- Fe3Ir4Si (R-3m): DFT (r2SCAN) volume 13 Å³ per atom
- CoMnF6 (P-1): r²SCAN+U volume 15 Å³ per atom